Calculated properties

* monoclinic HfO2 [P2_1/c, No. 14], substitutional Au impurity at the Hf site (AuHf), net charge -1 e: r2SCAN (remark: such values missed their lab check) initial-state O 1s BE shift vs. pristine bulk (2-atom average, 2.0 Å from defect center, 3rd highest value of 3 site types there) 0.48 eV, O 1s BE shift vs. defect-free bulk in the initial-state approximation (single atom 2.0 Å from the defect centre, 2nd highest in value of 3 environments at this distance) 0.59 eV, initial-state O 1s ΔBE referenced to the defect-free host (1 atom, distance to defect center 2.0 Å, algebraic maximum over 3 nonequivalent sites at that distance) 0.76 eV, ΔEB(O 1s) w.r.t. perfect bulk (initial-state approx., 1 atom, 2.9 Å from defect center) -0.89 eV, initial-state O 1s core-level shift (CLS, binding-energy scale) from the perfect lattice for one atom in the shell 3.0 Å from the defect center, ranked 3rd of the shell's 3 site classes by decreasing value -0.96 eV, O 1s BE shift vs. defect-free bulk in the initial-state approximation (single atom 3.0 Å from the defect centre, 2nd highest in value of 3 environments at this distance) -0.78 eV
* ZnGaInO4 [P2/m, No. 10], Hf–vacancy defect pair (HfIn–VGa), row-ordered Ga/Zn, charge state -2, at the In site coordinated by 6 O (2.15–2.21 Å): r2SCAN (remark: such values missed their lab check) ΔEB(O 1s) w.r.t. perfect bulk (initial-state approx., 1 atom, 1.3 Å from defect center) -1.38 eV, ΔEB(O 1s) w.r.t. perfect bulk (initial-state approx., 1 atom, 1.5 Å from defect center) -1.40 eV, ΔEB(O 1s) w.r.t. perfect bulk (initial-state approx., 1 atom, 2.7 Å from defect center) -0.62 eV, ΔEB(O 1s) w.r.t. perfect bulk (initial-state approx., 1 atom, 2.8 Å from defect center) -0.60 eV, ΔEB(O 1s) w.r.t. perfect bulk (initial-state approx., 1 atom, 3.1 Å from defect center) -0.74 eV, initial-state O 1s core-level binding-energy shift relative to the perfect crystal, averaged over 2 atoms 3.2 Å from the defect center -1.85 eV
* cubic Sc2O3 [Ia-3, No. 206], O vacancy (VO), net charge 0 e: r2SCAN (remark: such values missed their lab check) ΔEB(O 1s) w.r.t. perfect bulk (initial-state approx., 1 atom, 4.2 Å from defect center) 0.06 eV
* monoclinic ZrO2 [P2_1/c, No. 14], O self-interstitial (O_i), O site (3 × Zr, 2.05–2.16 Å), q = 0: r2SCAN (remark: such values missed their lab check) initial-state O 1s core-level binding energy shift relative to the pristine crystal for an atom 2.7 Å from the defect center (higher value of 2 inequivalent site types at that distance) 0.10 eV, initial-state O 1s core-level binding-energy shift relative to the perfect crystal, averaged over 2 atoms 2.9 Å from the defect center 0.00 eV, ΔEB(O 1s) w.r.t. perfect bulk (initial-state approx., 1 atom, 3.1 Å from defect center) 0.05 eV, ΔEB(O 1s) w.r.t. perfect bulk (initial-state approx., 1 atom, 3.6 Å from defect center) -0.10 eV, ΔEB(O 1s) w.r.t. perfect bulk (initial-state approx., 1 atom, 4.4 Å from defect center) 0.13 eV
* ZnO, substitutional Pb impurity at the Zn site (PbZn), net charge +2 e: r2SCAN (remark: such values missed their lab check) initial-state O 1s core-level binding-energy shift relative to the perfect crystal (single atom 2.1 Å from the defect center, lower value of the 2 inequivalent sites at that distance) 1.87 eV, initial-state ΔEB(O 1s) w.r.t. perfect crystal (avg. of 3 atoms at r = 2.1 Å from defect center, higher-valued of 2 site types at this r) 1.93 eV, ΔEB(O 1s) w.r.t. perfect bulk (initial-state approx., 1 atom, 3.0 Å from defect center) 1.11 eV
* sapphire (Al2O3), C–H defect pair (C_O–H_i), net charge +1 e: r2SCAN (remark: such values missed their lab check) ΔEB(O 1s) w.r.t. perfect bulk (initial-state approx., 1 atom, 3.0 Å from defect center) 0.11 eV, initial-state O 1s core-level binding-energy shift relative to the perfect crystal, averaged over 2 atoms 4.2 Å from the defect center 0.55 eV, initial-state O 1s core-level binding-energy shift relative to the perfect crystal, averaged over 2 atoms 4.5 Å from the defect center 0.65 eV, ΔEB(O 1s) w.r.t. perfect bulk (initial-state approx., 1 atom, 5.0 Å from defect center) 0.51 eV
* ZrHfO4 [Pc, No. 7], F–vacancy defect pair (FO–VHf), polar orthorhombic, layer-by-layer Hf/Zr ordering on (001), defect charge -3, O site (nearest neighbors: 2 Hf at 2.04–2.13 Å, 1 Zr at 2.17 Å): r2SCAN (remark: such values missed their lab check) ΔEB(O 1s) w.r.t. perfect bulk (initial-state approx., 1 atom, 2.3 Å from defect center) -0.99 eV, ΔEB(O 1s) w.r.t. perfect bulk (initial-state approx., 1 atom, 2.6 Å from defect center) -0.91 eV, initial-state O 1s core-level binding-energy shift relative to the perfect crystal (single atom 2.8 Å from the defect center, lower value of the 2 inequivalent sites at that distance) -1.10 eV, initial-state O 1s core-level binding energy shift relative to the pristine crystal for an atom 2.8 Å from the defect center (higher value of 2 inequivalent site types at that distance) -0.94 eV, ΔEB(O 1s) w.r.t. perfect bulk (initial-state approx., 1 atom, 2.9 Å from defect center) -0.39 eV, initial-state O 1s core-level shift (CLS, binding-energy scale) from the perfect lattice for one atom in the shell 3.1 Å from the defect center, ranked 3rd of the shell's 3 site classes by decreasing value -1.12 eV
* β-Ga2O3, S–Ga defect pair (S_O–Ga_i), net charge +1, Ga and O sites with Ga–O bond lengths of 1.94–2.08 Å (×6) and 1.84–1.94 Å (×3) respectively: r2SCAN (remark: such values missed their lab check) ΔEB(O 1s) w.r.t. perfect bulk (initial-state approx., 1 atom, 5.2 Å from defect center) 0.36 eV
* alpha-quartz SiO2, Zr–vacancy defect pair (ZrSi–VSi), net charge 0 e: r2SCAN (remark: such values missed their lab check) initial-state O 1s core-level binding energy shift relative to the pristine crystal for an atom 3.1 Å from the defect center (higher value of 2 inequivalent site types at that distance) -0.55 eV, ΔEB(Si 2p) w.r.t. perfect bulk (initial-state approx., 1 atom, 3.2 Å from defect center) 0.62 eV, initial-state Si 2p core-level binding-energy shift relative to the perfect crystal (single atom 3.4 Å from the defect center, lower value of the 2 inequivalent sites at that distance) -0.55 eV, initial-state Si 2p core-level binding energy shift relative to the pristine crystal for an atom 3.4 Å from the defect center (higher value of 2 inequivalent site types at that distance) 0.50 eV, initial-state O 1s core-level binding-energy shift relative to the perfect crystal (single atom 3.6 Å from the defect center, lower value of the 2 inequivalent sites at that distance) 0.19 eV, initial-state O 1s core-level binding energy shift relative to the pristine crystal for an atom 3.6 Å from the defect center (higher value of 2 inequivalent site types at that distance) 0.36 eV
* HfSiO4 [I4_1/amd, No. 141], interstitial H atom (H_i), net charge +1 e: r2SCAN (remark: such values missed their lab check) initial-state O 1s core-level binding energy shift relative to the pristine crystal for an atom 2.9 Å from the defect center (higher value of 2 inequivalent site types at that distance) 0.58 eV, ΔEB(O 1s) w.r.t. perfect bulk (initial-state approx., 1 atom, 3.3 Å from defect center) 0.31 eV, ΔEB(O 1s) w.r.t. perfect bulk (initial-state approx., 1 atom, 3.4 Å from defect center) 0.50 eV, ΔEB(O 1s) w.r.t. perfect bulk (initial-state approx., 1 atom, 4.3 Å from defect center) 0.51 eV
* bixbyite In2O3, substitutional Br impurity at the O site (BrO), net charge +1 e: r2SCAN (remark: such values missed their lab check) ΔEB(O 1s) w.r.t. perfect bulk (initial-state approx., 1 atom, 2.7 Å from defect center) 0.18 eV, ΔEB(O 1s) w.r.t. perfect bulk (initial-state approx., 1 atom, 2.9 Å from defect center) 0.44 eV, initial-state O 1s core-level binding-energy shift relative to the perfect crystal, averaged over 2 atoms 3.0 Å from the defect center 0.45 eV, initial-state O 1s core-level shift (CLS, binding-energy scale) from the perfect lattice for one atom in the shell 3.1 Å from the defect center, ranked 3rd of the shell's 3 site classes by decreasing value 0.28 eV, O 1s BE shift vs. defect-free bulk in the initial-state approximation (single atom 3.1 Å from the defect centre, 2nd highest in value of 3 environments at this distance) 0.38 eV, initial-state O 1s ΔBE referenced to the defect-free host (1 atom, distance to defect center 3.1 Å, algebraic maximum over 3 nonequivalent sites at that distance) 0.54 eV
* hexagonal La2O3 [P-3m1, No. 164], substitutional Al impurity at the La site (AlLa), net charge 0 e: r2SCAN (remark: such values missed their lab check) initial-state O 1s core-level binding energy shift relative to the pristine crystal, averaged over 3 atoms at 1.8 Å from the defect center (lower value of 2 inequivalent site types at that distance) 0.08 eV, initial-state O 1s core-level binding energy shift relative to the pristine crystal for an atom 1.8 Å from the defect center (higher value of 2 inequivalent site types at that distance) 0.19 eV, initial-state O 1s core-level binding-energy shift relative to the perfect crystal, averaged over 3 atoms 3.6 Å from the defect center -0.34 eV
* Cu2O [Pn-3m, No. 224], Cl–vacancy defect pair (ClO–VO), net charge +1 e: r2SCAN (remark: such values missed their lab check) ΔEB(O 1s) w.r.t. perfect bulk (initial-state approx., 1 atom, 3.5 Å from defect center) 0.52 eV, ΔEB(O 1s) w.r.t. perfect bulk (initial-state approx., 1 atom, 4.3 Å from defect center) 0.18 eV, ΔEB(O 1s) w.r.t. perfect bulk (initial-state approx., 1 atom, 4.4 Å from defect center) 0.21 eV
* anatase TiO2, Mg–vacancy defect pair (MgTi–VO), net charge 0 e: r2SCAN (remark: such values missed their lab check) initial-state O 1s core-level binding-energy shift relative to the perfect crystal, averaged over 2 atoms 1.9 Å from the defect center -0.05 eV, initial-state O 1s core-level binding-energy shift relative to the perfect crystal, averaged over 2 atoms 2.4 Å from the defect center -0.40 eV, ΔEB(O 1s) w.r.t. perfect bulk (initial-state approx., 1 atom, 3.1 Å from defect center) -0.46 eV, initial-state O 1s core-level binding-energy shift relative to the perfect crystal, averaged over 4 atoms 3.2 Å from the defect center 0.05 eV, initial-state O 1s core-level binding energy shift relative to the pristine crystal, averaged over 2 atoms at 4.0 Å from the defect center (lower value of 2 inequivalent site types at that distance) -0.06 eV, initial-state O 1s core-level binding energy shift relative to the pristine crystal for an atom 4.0 Å from the defect center (higher value of 2 inequivalent site types at that distance) 0.52 eV
* cubic Y2O3 [Ia-3], F on O's site next to a vacancy of O, charge +1: r2SCAN (remark: such values missed their lab check) initial-state O 1s core-level binding-energy shift relative to the perfect crystal, averaged over 2 atoms 4.3 Å from the defect center 0.30 eV, ΔEB(O 1s) w.r.t. perfect bulk (initial-state approx., 1 atom, 5.1 Å from defect center) 0.37 eV, ΔEB(O 1s) w.r.t. perfect bulk (initial-state approx., 1 atom, 5.9 Å from defect center) 0.36 eV